DFT results

compound & symmetry & functional & result \\
\hline
Ag$_{8}$F$_{48}$Mn$_{7}$Po & P1 & r2SCAN & heat of formation -2.1 eV atom⁻¹ \\
NiAg2Sn3 & P63/mmc & r2SCAN+rVV10 & net spin moment 0.0 μB per atom \\
FeGeIrRu(100) surface & P4/nmm & r2SCAN & workfunction 4.8 eV \\
PbCd4Al12S21 & Fmm2 & r2SCAN+rVV10 & net spin moment 0.0 μB per atom \\